DFT results

Calculations on Fe₂CoNi (space group P4mm) (+4.5% [110] uniaxial strain) with MEAM (force field) yield a volume per atom of 11.8 Å³ per atom. With PBEsol, we obtain for NaLiSnMoO₆ (space group R3) a hole effective mass mh* harmonically averaged over directions of 5.553 m_e. Calculations on SrAl₄ (space group I4/mmm) (biaxially strained by +1.6% in the (100) plane) with PET-MAD-S 1.6 (machine-learned potential) yield a lowest Γ-point phonon frequency excluding acoustic modes (imaginary reported as negative) of 85.55 cm^-1. With r2SCAN, we obtain for Ca2AsH (space group P-6m2) (at 6 GPa) a lattice constant a of 4.632 Å, a unit cell dimension c of 5.411 Å, a density of 2.578 g cm⁻³, a mean NN distance of 2.674 Å and a mean distance between the arsenic site and the 5 closest atoms of 2.687 Å. Calculations on Pb2ZrRuO6 (space group R3m) (at 8 GPa) with r2SCAN yield a density of states within about 0.2 eV of the Fermi energy of 0.274 states/eV per atom, a degree of spin polarisation around EF of -100 %, a highest spin moment of any atom of 1.094 Bohr magnetons and a H − H(Fm3̄m) of -0.99 meV per atom. With PBE+D3(BJ), we obtain for ordered Sb₂Te₀.₇₅Se₂.₂₅ (space group Pm) (-0.5% [010] uniaxial strain) a lattice constant a of 11.43 Å, a unit cell dimension b of 4.031 Å, a unit cell dimension c of 11.98 Å, a density of 6.218 g cm⁻³, a mean NN distance of 2.725 Å and a d_min(Te–first shell) of 2.939 Å. Calculations on Hf₅NbN₆ (space group P3̄m1) (biaxially strained by -0.5% in the (0001) plane) with r2SCAN yield a volume per atom of 11.3 Å³ per atom. Calculations on Hf₂Nb₃C₂N₃ (space group R3m) (at p = 6 GPa) with PBEsol yield a volume per atom of 10.9 Å³ per atom.